DFT results

Compound & Symmetry & System & Method & Remark & Result \\
\hline
cubic InN & - & +3% [110] uniaxial strain & MS2 & - & strain energy E$_s$ 5.551 meV/atom; uniaxial stress σ (positive in tension) 3.986 GPa \\
MgZnW$_2$O$_8$ & P2 & +1% strain along the [001] axis, no transverse cell relaxation & PBEsol & - & strain energy E$_s$ 0.780 meV/atom; uniaxial stress σ (positive in tension) 2.765 GPa \\
AlGe$_{2}$S$_{5}$Sb & - & 2D form, -1.6% in-plane biaxial strain & SevenNet-l3i5 (machine-learned potential) & - & strain energy E$_s$ 1.242 meV/atom; average in-plane stress (tensile positive) -0.643 N/m \\
SnGe$_2$N$_4$ & P2$_1$/m & (100) in-plane biaxial strain of -1.5% & r2SCAN & - & strain energy E$_s$ 5.687 meV/atom; mean in-plane normal stress in the tension-positive convention -4.197 GPa \\
Ge$_3$Si & P3m1 & [0001]–[11$\bar{2}$0] shear strain: +2.25% & Tersoff (force field) & - & strain energy E$_s$ 1.822 meV/atom; shear stress component 1.183 GPa \\
GaTe & - & 2D form, strained +2% along both in-plane axes & SevenNet-0+D3(BJ) (machine-learned potential) & - & strain energy E$_s$ 5.956 meV/atom; average in-plane stress (tensile positive) 1.267 N/m \\
Bi$_4$O$_4$SeTe & C2/m & +3% [001] uniaxial strain & MACE-MPA-0 (machine-learned potential) & - & strain energy E$_s$ 4.918 meV/atom; uniaxial stress σ (positive in tension) 2.626 GPa \\
double perovskite Cs$_2$AgAsCl$_6$ & Fm$\bar{3}$m & -1.2% [001] uniaxial strain & PBEsol & - & strain energy E$_s$ 0.642 meV/atom; uniaxial stress σ (positive in tension) -0.660 GPa \\
cubic perovskite KNiF3 & Pm-3m & -2.4% uniaxial strain along [110] & PET-OMat-S (machine-learned potential) & - & strain energy E$_s$ 2.449 meV/atom; uniaxial stress σ (positive in tension) -2.462 GPa \\
AgCuIn4 & I422 & -1% biaxial strain in the (110) plane & PBEsol & doubtful & strain energy E$_s$ 0.947 meV/atom \\
alpha-LiGaO$_2$ & - & -1.5% strain along the [0001] axis, no transverse cell relaxation & PBEsol & - & strain energy E$_s$ 1.591 meV/atom; uniaxial stress σ (positive in tension) -3.291 GPa \\
Ni6AuCu2Sn3 & P-3m1 & -1% biaxial strain in the (0001) plane & MACE-MPA-0 (machine-learned potential) & - & strain energy E$_s$ 2.428 meV/atom; mean in-plane normal stress in the tension-positive convention -2.828 GPa \\
Sn$_2$Ge$_5$Si & Pm & +4.5% strain along the [100] axis, no transverse cell relaxation & PBEsol & - & strain energy E$_s$ 16.09 meV/atom; uniaxial stress σ (positive in tension) 4.509 GPa \\
tsumoite (BiTe) & - & (0001) in-plane biaxial strain of -1.5% & PBE+D3(BJ) & - & strain energy E$_s$ 3.286 meV/atom; mean in-plane normal stress in the tension-positive convention -1.006 GPa \\
Cs$_2$AgTaS$_4$ & Fddd & -1.5% [100] uniaxial strain & PET-OMAD-S (machine-learned potential) & - & strain energy E$_s$ 1.326 meV/atom; uniaxial stress σ (positive in tension) -0.914 GPa \\
Sb$_8$Te$_9$ & R$\bar{3}$m & -1% [11$\bar{2}$0] uniaxial strain & PBE+D3(BJ) & - & strain energy E$_s$ 0.489 meV/atom; uniaxial stress σ (positive in tension) -0.502 GPa \\